At the GGA-PBEsol level, a neutral N vacancy (VN) (next to 4 Nb and 2 Ta) in TaNb$_{3}$N$_{4}$ (space group Amm2) (24-atom host supercell, chemical potentials taken from the elemental phases) shows an energy of formation of 4.8 eV.
According to r²SCAN, a substitutional Ga impurity at the Zn site (GaZn) (site 2 of 3) in Sr$_{2}$Zn$_{4}$In$_{3}$Ge (space group C222) (site fraction 1/12) has an energy of substitution of -0.2 eV.